Relaxed structures from a DFT study of these cases:
- H2 adsorbed on amorphous WO3 with 4.1 OH per nm² (a model of tungsten's native oxide), carrying the product of MoF6 → MoF5* + F*
- the reaction MoF5* + H2 → MoHF4* + HF on amorphous WO3 with 4.1 OH per nm² (a model of tungsten's native oxide), carrying the product of MoF6 → MoF5* + F*

They can include metastable forms and reference structures, such as a clean host or a free molecule. Learned potentials proposed many of the starting structures, and made any amorphous part.

A slab (F6H8MoO75W24), relaxed in r2SCAN+rVV10 with the first 41 atoms held:
114
Lattice="13 0 0 -6.5 11.2583 0 0 0 30" pbc="T T F"
O 9.265 6.312 6
O 4.03 7.802 6.834
O 5.082 1.396 6.901
O 6.802 7.093 6.996
W 8.525 6.497 7.505
O 9.619 2.319 7.848
W 5.19 7.299 7.954
O -4.59 11.031 8.09
O 8.461 4.839 8.161
O -3.351 7.589 8.39
W 5.209 1.922 8.495
O -0.436 8.037 8.542
O 4.078 3.421 8.591
O 6.772 2.964 8.651
O 0 2.267 8.779
O 4.562 5.848 8.786
O 1.914 5.646 9.039
W 8.707 3.062 9.056
O 5.324 8.605 9.173
O 6.236 0.538 9.312
O -2.498 9.728 9.434
O 3.776 1.086 9.534
O 7.17 6.813 9.628
W -1.751 8.041 9.59
W 3.144 4.679 9.686
W -3.952 10.958 9.659
O -5.116 9.355 10.006
O -2.032 6.262 10.066
O 8.383 1.628 10.191
O 9.856 3.882 10.182
O 2.038 3.284 10.321
W 0.402 2.379 10.408
O 1.269 0.734 10.642
W 6.707 8.163 10.662
O -0.513 4.042 10.75
W 7.045 0.512 11.014
O 11.819 1.503 11.228
O 2.555 7.682 11.188
O 1.342 10.29 11.179
O 3.686 5.254 11.292
O -0.996 8.367 11.286
O 5.674 9.818 11.297
W -1.931 4.939 11.457
O 5.284 7.286 11.641
O 5.363 0.193 11.732
O -3.497 10.382 11.766
O 9.254 5.757 12.042
O 7.756 7.905 12.213
W 5.105 11.226 12.194
O -0.992 6.105 12.441
W 3.581 7.038 12.366
O 7.241 1.65 12.521
O 3.217 1.655 12.664
O 3.457 10.961 12.708
O 0.652 2.843 12.837
O 10.631 3.732 12.777
W 3.887 0.118 12.943
W -0.701 8.153 13.182
W 8.752 6.832 13.38
O -2.681 7.676 13.448
O 1.019 8.678 13.356
O 2.382 6 13.466
O 3.588 8.44 13.575
O -1.361 9.698 13.633
O 6.117 11.236 13.625
O 4.662 5.84 14.108
O 7.248 5.924 14.064
O 5.297 0.916 14.237
W 6.796 1.887 14.34
O 8.63 2.861 14.345
O 6.093 3.479 14.39
O 7.951 0.004 14.451
W 0.736 3.237 14.525
W 2.405 9.765 14.45
O -3.762 10.808 14.487
O 9.66 5.423 14.617
O 10.94 1.74 14.699
O 2.616 3.498 14.714
W 10.153 3.697 14.701
O -0.902 4.026 14.788
O -0.526 7.19 14.844
O -4.689 8.262 14.894
W 3.095 5.303 15.107
H -1.358 6.858 15.215
O 4 10.428 15.319
O 0.467 1.737 15.448
H 0.48 5.781 15.4
O 1.11 5.033 15.526
W 6.098 5.493 15.486
W 11.806 0.461 15.609
W -4.497 9.81 15.786
O 1.814 9.008 15.871
O 6.809 10.363 15.922
O 7.094 1.794 16.233
O 4.454 4.686 16.2
O 2.871 6.746 16.2
H 2.264 7.532 16.23
F -2.498 9.122 16.232
O 6.089 6.975 16.305
H 7.508 1.026 16.64
O 10.153 3.496 16.554
O 7.201 4.536 16.625
H 7.306 3.561 16.656
F -2.637 6.556 16.94
H 10.604 2.822 17.089
F -3.921 10.987 17.142
O 11.492 0.94 17.219
O -4.386 8.533 17.492
F -0.932 8.164 17.81
Mo -2.77 8.078 17.994
F -2.555 9.497 19.13
F -3.057 6.98 19.409
H 6.94 2.313 21.815
H 7.6 2.623 21.946

A slab (F6H8MoO75W24), relaxed in r2SCAN+rVV10 with the first 41 atoms held:
114
Lattice="13 0 0 -6.5 11.2583 0 0 0 30" pbc="T T F"
O 9.265 6.312 6
O 4.03 7.802 6.834
O 5.082 1.396 6.901
O 6.802 7.093 6.996
W 8.525 6.497 7.505
O 9.619 2.319 7.848
W 5.19 7.299 7.954
O -4.59 11.031 8.09
O 8.461 4.839 8.161
O -3.351 7.589 8.39
W 5.209 1.922 8.495
O -0.436 8.037 8.542
O 4.078 3.421 8.591
O 6.772 2.964 8.651
O 0 2.267 8.779
O 4.562 5.848 8.786
O 1.914 5.646 9.039
W 8.707 3.062 9.056
O 5.324 8.605 9.173
O 6.236 0.538 9.312
O -2.498 9.728 9.434
O 3.776 1.086 9.534
O 7.17 6.813 9.628
W -1.751 8.041 9.59
W 3.144 4.679 9.686
W -3.952 10.958 9.659
O -5.116 9.355 10.006
O -2.032 6.262 10.066
O 8.383 1.628 10.191
O 9.856 3.882 10.182
O 2.038 3.284 10.321
W 0.402 2.379 10.408
O 1.269 0.734 10.642
W 6.707 8.163 10.662
O -0.513 4.042 10.75
W 7.045 0.512 11.014
O 11.819 1.503 11.228
O 2.555 7.682 11.188
O 1.342 10.29 11.179
O 3.686 5.254 11.292
O -0.996 8.367 11.286
O 5.674 9.822 11.299
W -1.931 4.941 11.459
O 5.283 7.285 11.637
O 5.364 0.187 11.736
O -3.493 10.376 11.763
O 9.256 5.763 12.043
O 7.753 7.9 12.211
W 5.106 11.227 12.198
W 3.582 7.038 12.365
O 7.241 1.653 12.516
O -0.994 6.11 12.453
O 3.202 1.64 12.682
O 3.455 10.961 12.706
O 0.645 2.839 12.832
O 10.62 3.739 12.775
W 3.887 0.108 12.946
W -0.693 8.15 13.187
O 1.029 8.693 13.316
W 8.748 6.83 13.384
O 2.375 6.008 13.465
O -2.694 7.685 13.472
O 3.597 8.444 13.568
O -1.354 9.688 13.649
O 6.114 11.228 13.632
O 4.655 5.844 14.114
O 7.253 5.901 14.074
O 5.302 0.909 14.232
W 6.793 1.894 14.333
O 7.948 0.003 14.442
O 8.619 2.872 14.352
O 6.074 3.478 14.367
W 2.404 9.767 14.428
W 0.726 3.242 14.519
O -3.741 10.755 14.485
O 9.662 5.432 14.627
O 10.93 1.742 14.685
O 2.604 3.503 14.705
W 10.147 3.708 14.706
O -0.911 4.03 14.775
O -0.484 7.236 14.867
O 8.215 8.266 14.87
W 3.082 5.307 15.108
O 3.999 10.428 15.316
O 0.454 1.749 15.449
H 0.453 5.773 15.411
O 1.096 5.033 15.523
W 6.09 5.475 15.486
H -1.24 7.254 15.472
W 11.791 0.474 15.607
O 1.809 8.998 15.845
W -4.513 9.783 15.785
O 6.833 10.424 15.96
O 7.071 1.793 16.227
O 4.433 4.676 16.196
O 2.86 6.743 16.21
H 2.263 7.539 16.213
O 6.094 6.949 16.32
F -2.692 8.71 16.282
O 10.163 3.491 16.554
O 7.143 4.482 16.634
H 7.328 0.971 16.66
H 7.228 3.504 16.674
H -0.194 10.17 16.882
H -0.755 10.64 17.025
H 10.585 2.787 17.076
F -3.704 10.883 17.083
O 11.46 0.963 17.212
F 9.278 6.235 17.154
O -4.664 8.622 17.579
F -1.497 7.165 17.687
Mo -3.23 7.754 18.057
F -2.438 9.109 19.005
F -3.682 6.957 19.622

A slab (F6H6MoO75W24), relaxed in r2SCAN+rVV10 with the first 41 atoms held:
112
Lattice="13 0 0 -6.5 11.2583 0 0 0 30" pbc="T T F"
O 9.265 6.312 6
O 4.03 7.802 6.834
O 5.082 1.396 6.901
O 6.802 7.093 6.996
W 8.525 6.497 7.505
O 9.619 2.319 7.848
W 5.19 7.299 7.954
O -4.59 11.031 8.09
O 8.461 4.839 8.161
O -3.351 7.589 8.39
W 5.209 1.922 8.495
O -0.436 8.037 8.542
O 4.078 3.421 8.591
O 6.772 2.964 8.651
O 0 2.267 8.779
O 4.562 5.848 8.786
O 1.914 5.646 9.039
W 8.707 3.062 9.056
O 5.324 8.605 9.173
O 6.236 0.538 9.312
O -2.498 9.728 9.434
O 3.776 1.086 9.534
O 7.17 6.813 9.628
W -1.751 8.041 9.59
W 3.144 4.679 9.686
W -3.952 10.958 9.659
O -5.116 9.355 10.006
O -2.032 6.262 10.066
O 8.383 1.628 10.191
O 9.856 3.882 10.182
O 2.038 3.284 10.321
W 0.402 2.379 10.408
O 1.269 0.734 10.642
W 6.707 8.163 10.662
O -0.513 4.042 10.75
W 7.045 0.512 11.014
O 11.819 1.503 11.228
O 2.555 7.682 11.188
O 1.342 10.29 11.179
O 3.686 5.254 11.292
O -0.996 8.367 11.286
O 5.675 9.817 11.302
W -1.932 4.941 11.463
O 5.282 7.285 11.641
O 5.36 0.192 11.725
O -3.504 10.385 11.774
O 9.263 5.755 12.062
O 7.759 7.883 12.201
W 5.107 11.227 12.198
O -0.995 6.113 12.45
W 3.581 7.034 12.362
O 7.246 1.638 12.524
O 3.232 1.667 12.656
O 3.46 10.957 12.722
O 0.647 2.84 12.841
O 10.634 3.736 12.783
W 3.895 0.127 12.932
W -0.702 8.154 13.188
W 8.739 6.826 13.398
O 1.01 8.679 13.355
O 2.385 6.001 13.467
O -2.696 7.668 13.496
O 3.589 8.435 13.575
O -1.381 9.694 13.633
O 6.128 11.246 13.617
O 4.667 5.82 14.108
O 7.252 5.875 14.068
O 5.307 0.898 14.238
W 6.811 1.861 14.345
O 8.64 2.84 14.351
O 6.094 3.449 14.396
W 0.732 3.246 14.525
W 2.44 9.772 14.457
O -3.748 10.832 14.498
O 1.459 11.256 14.461
O 10.973 1.737 14.712
O 2.612 3.499 14.709
W 10.161 3.682 14.716
O 9.661 5.412 14.663
O -0.901 4.042 14.792
O 8.18 8.278 14.835
O -0.527 7.213 14.869
W 3.098 5.299 15.106
H -1.379 6.971 15.261
O 4.017 10.427 15.325
H 0.478 5.793 15.389
O 0.479 1.758 15.467
O 1.111 5.046 15.518
W 6.099 5.434 15.481
W 11.849 0.452 15.635
W -4.453 9.787 15.751
O 1.841 8.991 15.866
O 6.831 10.414 15.932
O 7.101 1.77 16.243
O 4.446 4.65 16.196
O 2.893 6.734 16.213
H 2.306 7.539 16.221
O 6.097 6.904 16.327
F -2.868 8.876 16.306
H 7.546 1.015 16.642
O 10.166 3.468 16.57
O 7.193 4.471 16.621
H 7.302 3.494 16.652
H 10.599 2.753 17.068
O 11.489 0.944 17.233
F -3.971 10.832 17.247
F 9.407 6.206 17.648
O 7.888 8.517 17.663
Mo 8.555 7.412 18.732
F 7.314 6.108 19.037
F -2.767 7.984 19.18
F 8.07 8.049 20.384

A slab (F5H7MoO75W24), relaxed in r2SCAN+rVV10 with the first 41 atoms held:
112
Lattice="13 0 0 -6.5 11.2583 0 0 0 30" pbc="T T F"
O 9.265 6.312 6
O 4.03 7.802 6.834
O 5.082 1.396 6.901
O 6.802 7.093 6.996
W 8.525 6.497 7.505
O 9.619 2.319 7.848
W 5.19 7.299 7.954
O -4.59 11.031 8.09
O 8.461 4.839 8.161
O -3.351 7.589 8.39
W 5.209 1.922 8.495
O -0.436 8.037 8.542
O 4.078 3.421 8.591
O 6.772 2.964 8.651
O 0 2.267 8.779
O 4.562 5.848 8.786
O 1.914 5.646 9.039
W 8.707 3.062 9.056
O 5.324 8.605 9.173
O 6.236 0.538 9.312
O -2.498 9.728 9.434
O 3.776 1.086 9.534
O 7.17 6.813 9.628
W -1.751 8.041 9.59
W 3.144 4.679 9.686
W -3.952 10.958 9.659
O -5.116 9.355 10.006
O -2.032 6.262 10.066
O 8.383 1.628 10.191
O 9.856 3.882 10.182
O 2.038 3.284 10.321
W 0.402 2.379 10.408
O 1.269 0.734 10.642
W 6.707 8.163 10.662
O -0.513 4.042 10.75
W 7.045 0.512 11.014
O 11.819 1.503 11.228
O 2.555 7.682 11.188
O 1.342 10.29 11.179
O 3.686 5.254 11.292
O -0.996 8.367 11.286
O 5.676 9.819 11.303
W -1.932 4.941 11.459
O 5.284 7.287 11.642
O 5.367 0.196 11.736
O -3.493 10.385 11.764
O 9.262 5.756 12.048
O 7.761 7.899 12.204
W 5.106 11.227 12.199
O -0.989 6.107 12.441
W 3.582 7.037 12.365
O 7.249 1.651 12.523
O 3.216 1.655 12.673
O 3.458 10.959 12.713
O 10.637 3.738 12.785
O 0.649 2.846 12.85
W 3.885 0.117 12.95
W -0.697 8.154 13.179
W 8.753 6.836 13.383
O 1.022 8.678 13.356
O 2.384 5.999 13.467
O -2.677 7.675 13.455
O 3.59 8.439 13.576
O -1.355 9.699 13.631
O 6.116 11.24 13.63
O 4.664 5.836 14.104
O 7.253 5.91 14.057
O 5.304 0.915 14.238
W 6.8 1.887 14.338
O 8.633 2.87 14.344
O 6.092 3.476 14.391
O 7.955 0.003 14.453
W 0.735 3.24 14.536
W 2.413 9.766 14.45
O -3.75 10.801 14.488
O 9.665 5.434 14.637
O 10.941 1.743 14.709
O 2.616 3.497 14.725
W 10.154 3.704 14.708
O -0.901 4.032 14.802
O -0.518 7.19 14.847
O -4.729 8.271 14.851
W 3.1 5.302 15.106
H -1.353 6.842 15.196
O 4.002 10.429 15.323
H 0.486 5.792 15.384
O 0.465 1.741 15.462
O 1.113 5.042 15.524
W 6.103 5.488 15.48
W 11.809 0.465 15.62
W -4.504 9.796 15.782
O 1.819 9.003 15.871
O 6.806 10.373 15.942
O 7.107 1.797 16.232
O 4.459 4.684 16.199
O 2.883 6.745 16.204
H 2.29 7.544 16.209
F -2.549 9.052 16.195
O 6.094 6.972 16.294
H 7.553 1.042 16.629
O 10.148 3.494 16.562
O 7.207 4.536 16.624
H 7.315 3.561 16.651
F -2.43 6.521 17.015
H 10.599 2.814 17.089
F -3.894 10.972 17.129
O 11.479 0.944 17.228
O -4.418 8.522 17.449
H -1.225 8.335 17.599
Mo -2.819 8.021 18.021
F -2.421 9.421 19.121
F -3.028 6.924 19.461

A slab (F5H7MoO75W24), relaxed in r2SCAN+rVV10 with the first 41 atoms held:
112
Lattice="13 0 0 -6.5 11.2583 0 0 0 30" pbc="T T F"
O 9.265 6.312 6
O 4.03 7.802 6.834
O 5.082 1.396 6.901
O 6.802 7.093 6.996
W 8.525 6.497 7.505
O 9.619 2.319 7.848
W 5.19 7.299 7.954
O -4.59 11.031 8.09
O 8.461 4.839 8.161
O -3.351 7.589 8.39
W 5.209 1.922 8.495
O -0.436 8.037 8.542
O 4.078 3.421 8.591
O 6.772 2.964 8.651
O 0 2.267 8.779
O 4.562 5.848 8.786
O 1.914 5.646 9.039
W 8.707 3.062 9.056
O 5.324 8.605 9.173
O 6.236 0.538 9.312
O -2.498 9.728 9.434
O 3.776 1.086 9.534
O 7.17 6.813 9.628
W -1.751 8.041 9.59
W 3.144 4.679 9.686
W -3.952 10.958 9.659
O -5.116 9.355 10.006
O -2.032 6.262 10.066
O 8.383 1.628 10.191
O 9.856 3.882 10.182
O 2.038 3.284 10.321
W 0.402 2.379 10.408
O 1.269 0.734 10.642
W 6.707 8.163 10.662
O -0.513 4.042 10.75
W 7.045 0.512 11.014
O 11.819 1.503 11.228
O 2.555 7.682 11.188
O 1.342 10.29 11.179
O 3.686 5.254 11.292
O -0.996 8.367 11.286
O 5.678 9.816 11.304
W -1.925 4.932 11.45
O 5.283 7.284 11.639
O 5.373 0.193 11.745
O -3.494 10.398 11.766
O 9.228 5.723 12.02
O 7.754 7.885 12.208
W 5.113 11.229 12.198
O -1.01 6.109 12.445
W 3.582 7.038 12.364
O 7.258 1.652 12.525
O 3.236 1.676 12.659
O 3.467 10.963 12.726
O 0.667 2.847 12.814
O 10.626 3.731 12.765
W 3.876 0.13 12.959
W -0.698 8.164 13.185
W 8.748 6.785 13.351
O 1.009 8.685 13.366
O 2.393 6.008 13.47
O -2.724 7.677 13.47
O 3.592 8.447 13.57
O -1.384 9.694 13.639
O 6.135 11.254 13.614
O 4.679 5.842 14.123
O 7.263 5.896 14.086
O 5.308 0.911 14.241
W 6.809 1.876 14.34
O 8.649 2.856 14.359
O 6.105 3.469 14.399
O 7.97 0.01 14.461
W 0.75 3.273 14.497
W 2.458 9.791 14.46
O -3.775 10.84 14.487
O 9.685 5.424 14.635
O 10.989 1.763 14.689
O 2.632 3.518 14.698
W 10.178 3.683 14.703
O -0.881 4.074 14.746
O -0.549 7.191 14.847
O 8.174 8.286 14.864
W 3.115 5.314 15.115
H -1.391 6.818 15.146
O 4.037 10.452 15.326
H 0.499 5.804 15.399
O 0.485 1.801 15.454
O 1.128 5.055 15.524
W 6.109 5.465 15.51
W 11.864 0.484 15.633
W -4.46 9.736 15.758
O 1.863 9.01 15.87
O 6.875 10.505 15.942
O 7.107 1.786 16.24
O 4.459 4.67 16.214
O 2.899 6.753 16.213
H 2.32 7.564 16.23
F -2.706 9.249 16.228
O 6.105 6.944 16.332
H 7.56 1.033 16.632
O 10.205 3.5 16.555
O 7.207 4.501 16.643
H 7.314 3.524 16.658
H 10.624 2.791 17.075
F 2.618 0.129 17.208
O 11.485 1.003 17.217
F -4.728 9.125 17.607
F -5.932 11.106 18.951
F -2.565 9.871 19.062
Mo -4.123 10.835 19.088
H -4.616 9.58 20.108
O 2.762 0.734 20.208
